DFT results

formula; symmetry; case; functional; remark; result
zirconium tin selenide (ZrSnSe4); -; free-standing 2D crystal; rSCAN; doubtful; work function φ 6.23 eV
Ba2Sr6Ca intermetallic; #12; (100) surface plane, 12.6 Å thick layer; hybrid DFT (HSE06); doubtful: it includes the strain energy of another functional's geometry; specific surface energy 0.39 J m-2
Li7TaO6; R3; Si substituting for Li (site 3 of 3), 3.57% Si; DFT (r2SCAN); -; total magnetic moment per cell 1 μ_B
scandium tin oxide (Sc3SnO); #221; -; DFT (r2SCAN); -; a 4.434 angstrom
Mg2Ag3In; P-3m1; (10-10) surface, 16.2 Å film; hybrid DFT (HSE06); doubtful: it includes the strain energy of another functional's geometry; specific surface energy 0.91 J m-2
mercury antimonide (HgSb2); #141; (110) surface plane, 10.3 Å thick layer; hybrid DFT (HSE06); doubtful; near-Fermi-level density of states (DOS, window half-width ≈ 0.2 eV) 0.308 states/eV per atom
Co3Cu intermetallic; #187; -; r2SCAN+rVV10; -; "near-Fermi-level density of states (DOS, window half-width ≈ 0.4 eV) 0.716 states/eV per atom; electron spin polarization in an energy window around E_F -62.34 %; largest atomic spin magnetic moment 1.944 μ_B"
TiCr2 intermetallic; #227; point defect Zr_Cr, sublattice concentration 1/16; HISS; -; near-Fermi-level density of states (DOS, window half-width ≈ 0.4 eV) 0.462 states/eV per atom
Y2IrNi intermetallic; #225; -; hybrid DFT (HSE06); -; near-Fermi-level density of states (DOS, window half-width ≈ 0.4 eV) 0.424 states/eV per atom
uranium molybdenum sulfide (UMo6S8); #148; -; DFT-PBEsol; -; "near-Fermi-level density of states (DOS, window half-width ≈ 0.4 eV) 0.521 states/eV per atom; electron spin polarization in an energy window around E_F 76.96 %; largest atomic spin magnetic moment 1.950 μ_B"
La2AgGa2 intermetallic; #12; point defect Ga_Ag[0], cell size N_atoms = 30; DFT-PBEsol; -; "average nearest-neighbor outward relaxation at the defect site -0.013 angstrom; maximum change in position of a host atom 0.071 angstrom"
Zn12In intermetallic; #139; -; BLYP; -; near-Fermi-level density of states (DOS, window half-width ≈ 0.4 eV) 0.298 states/eV per atom
MgRh6Si4; P-6m2; -; rSCAN; -; near-Fermi-level density of states (DOS, window half-width ≈ 0.4 eV) 0.367 states/eV per atom
magnesium cobalt oxide (MgCoO3); #148; (0001) surface plane, 18.0 Å thick layer; DFT (r2SCAN); -; work function φ 7.17 eV
niobium boride (Nb3B2); #127; point defect Lu_Nb (6-fold site), dopant: Lu, 16.7%; rSCAN; -; near-Fermi-level density of states (DOS, window half-width ≈ 0.4 eV) 0.467 states/eV per atom
indium hafnium oxide (In2HfO5); #63; (001) surface plane, 16.1 Å thick layer; hybrid DFT (HSE06); -; EA 3.20 eV